Simulation summary

compound	space group	system	method	enthalpy of formation [eV/atom]	measured
Zn2SnGeAs4	#82	-	HSE06	-0.23	-
BeTi8Sn7F48	#225	-	PBE0	-3.11	-
MgZnSi2As4	I-4	-	r2SCANh	-0.36	-
Cu3As (tricopper arsenide)	#194	-	r2SCAN	0.06	Cu3As (phase not stated): formation enthalpy -2.8 kcal/mol (298 K)
MgCdGe	#189	-	r2SCAN	-0.05	-
InAlSe3	#169	-	r2SCAN	-0.86	-
LiScZn17	#160	-	r2SCAN+rVV10	-0.13	-
BaZn(CO3)F2	#176	-	HSE06	-2.47	-
Sc5Te2	#63	-	r2SCAN+rVV10	-0.77	-
Nb15VN20	#8	-	r2SCAN	-1.22	-
Ba3Hf2O7	#139	NSP calculation	r2SCAN	-3.52	-
V3O7 (trivanadium heptoxide)	#15	-	r2SCAN+U	-2.35	formation enthalpy -2327.9 kJ/mol (298 K)
Nb3Se3S	#176	-	r2SCAN	-1.11	-
HfTi2As	#63	-	r2SCAN	-0.77	-
SrNi10P6	#62	-	r2SCAN	-0.67	-
LaZn2Al2	#139	-	r2SCAN	-0.51	-
Pd8C	#225	NSP calculation	r2SCAN	0.06	-
K2BaSnTe4	#121	-	r2SCAN+rVV10	-1.16	-
Li2BaMg3	#191	-	r2SCAN+rVV10	-0.03	-
BiW7(P2O7)8	#2	-	r2SCAN+U	-2.32	-
SmAg2Si2	I4/mmm	-	r2SCAN	-0.46	-
Mn5Ga2Al	#139	-	r2SCAN	-0.20	-
TiWSi	#189	-	r2SCAN	-0.49	-
YPS4 (yttrium thiophosphate)	#142	-	r2SCAN+rVV10	-1.24	-
LiCu3	#139	-	r2SCAN	0.00	-
MgCd7Te8	#216	-	r2SCAN+rVV10	-0.58	-
CdGa4As4Se	#160	-	r2SCAN+rVV10	-0.47	-
NiCu3	#221	-	r2SCAN	0.03	-
Hg2SiTe4	#82	-	r2SCAN+rVV10	-0.15	-
Hf4VO8	#12	-	r2SCAN+U+rVV10	-3.12	-
Sc2AgSe	#63	-	r2SCAN	-1.01	-
CuCdSb	#216	-	r2SCAN	-0.03	-